Within RPBE//rev-vdW-DF2, the loss of one I atom from adsorbed Al(CH3)I to the Mo(111) surface, leaving Al(CH3)* and I* (remark: this method puts whole depositions too far uphill) is found to have a reaction energy (each species adsorbed separately) of -0.49 eV.

A Ti atom (bonded to 4 F, and to 2 O of the surface) of intact adsorbed TiF4 on low-cristobalite SiO2 (101) facet terminated by single silanols at 4.9/nm² (0.61 nm⁻² coverage) was studied in HSE06 ΔSCF on r2SCAN+rVV10 geometries (remark: its lab check passed, but had no case like this; its calibration, in a metal, may not carry over; less sure, as electrons probably drifted into a level that the hole pulls down; less sure for a transition metal in a compound), where its core-level Ti 2p3/2 binding energy (from the vacuum level of the adsorbate-free surface, calibrated to one measured line) equals 466.26 eV.

gaseous Zn(OAc)⁻ (singlet, rearranged, anion of: (acetato)zinc) was studied in ωB97X-D3(BJ), where its Hirshfeld charge on the Zn atom equals -0.27 e.

Within HSE06 on r2SCAN geometries, an O atom (neighbours In at 2.05 Å (which has 6 O), In at 2.05 Å (4 O), In at 2.14 Å (7 O), Ga at 2.25 Å (5 O); 3.05 Å from the defect) at an O vacancy (charge +1; the missing O was bonded to 3 In; nearest metals In at 2.0 Å, In at 2.0 Å, In at 2.4 Å, Ga at 3.2 Å and In at 3.5 Å) in amorphous indium gallium oxide with an atomic In:Ga ratio of 1:1 (remark: a learned potential made the glass; this form is never the stable one in HSE06) is found to have a net s spin on the atom (in its PAW sphere) of 0.007 electrons and a net p spin on the atom (in its PAW sphere) of 0.050 electrons.

the aqueous cleavage of the Si-O bond of Si-OH at a corner of the cage Si4O6, whose other corners bear H (a cluster model of SiO2) by F⁻ (1 M etchant, 3 more waters treated explicitly, associative channel) was studied in ωB97M-V/SMD//B3LYP-D4 (remark: this method missed its lab check), where its Gibbs energy of the reactant complex relative to the separated reactants (25 °C) equals 12.9 kJ/mol, its Gibbs energy of the first transition state relative to the separated reactants (Si-F forms, 25 °C) equals 32.2 kJ/mol, its Gibbs energy of the first intermediate relative to the separated reactants (adduct, 25 °C) equals -1.9 kJ/mol, its Gibbs energy of the second transition state relative to the separated reactants (Si-O forms, 25 °C) equals 17.8 kJ/mol, its Gibbs energy of the second intermediate relative to the separated reactants (adduct, 25 °C) equals 11.0 kJ/mol and its Gibbs energy of the third transition state relative to the separated reactants (3 H transfers, 25 °C) equals 46.6 kJ/mol.

hexagonal wurtzite AlN with a cation-site Be fraction of 8.33% and an anion-site O fraction of 8.33% (cell and ions relaxed to zero stress, single Al44Be4N44O4 SQS cell) was studied in HSE06 (remark: this method missed its lab check), where its calculated band gap (counting any defect levels) equals 5.55 eV.

Within r2SCAN, Yb-substituted GaN in the layered hexagonal phase, kept flat, with Yb at 16.7% cation-site occupancy (cell and ions relaxed to zero stress, single Ga40Yb8N48 SQS cell) (remark: the same calculation in HSE06 missed its lab check; 4f levels left out) is found to have a calculated band gap (counting any defect levels) of 1.60 eV.

An O atom (bonded to 1 In and 2 Ga at 1.81 to 2.15 Å) in amorphous InGaZnO4 (defect-free, quenched sample 4) was studied in r2SCAN with semicore states (remark: such values missed their lab check; a learned potential made the glass), where its quadrupole coupling C_Q of ¹⁷O equals 5.31 MHz.